Simulation summary

When Na8HfMo6O24 in P21/c, no. 14 is calculated with r2SCAN meta-GGA, the static dielectric constant κ is 8.2.
When Sn3SeS2 in Ama2, no. 40 is calculated with r2SCAN meta-GGA, the static dielectric constant κ is 34.0.
We ran r²SCAN+rVV10 on potassium tetrafluoroborate in I-42m, no. 121 and found that its static dielectric constant κ is 4.3.
When Th(CN2)2 in I4/mcm, no. 140 is calculated with r²SCAN+rVV10, the static dielectric constant κ is 16.3.
We ran r²SCAN+rVV10 on LuAuTe2 in P-421m, no. 113 and found that its static dielectric constant κ is 19.8.
When NaLiMoO4 in Imma, no. 74 is calculated with r2SCAN meta-GGA, the static dielectric constant κ is 18.2.
We ran r²SCAN+rVV10 on K2Lu2HfO6 in C2/m, no. 12 and found that its static dielectric constant κ is 12.2.
When Hf2N2Se in Immm, no. 71 is calculated with r²SCAN+rVV10, the static dielectric constant κ is 25.0.
We ran r2SCAN meta-GGA on BaCaSi in Pnma, no. 62 and found that its static dielectric constant κ is 30.1.
When Y2BeO4 in Pnma, no. 62 is calculated with r2SCAN meta-GGA, the static dielectric constant κ is 13.0.
We ran r2SCAN meta-GGA on CsCuMgS2 in I-4m2, no. 119 and found that its static dielectric constant κ is 8.9.
When SrMgTaN3 in Cc, no. 9 is calculated with r2SCAN meta-GGA, the static dielectric constant κ is 10.6.
When Ra2PdZrO6 in R-3m, no. 166 is calculated with r2SCAN meta-GGA, the static dielectric constant κ is 21.1.
When Na2Tl2SiSe4 in C2/c, no. 15 is calculated with r²SCAN+rVV10, the static dielectric constant κ is 13.5.
We ran r2SCAN meta-GGA on Na2Mg3Cl8 in R-3m, no. 166 and found that its static dielectric constant κ is 5.4.
When LiLaO(OH)2 in P21 is calculated with HSE06 hybrid DFT, the static dielectric constant κ is 10.6.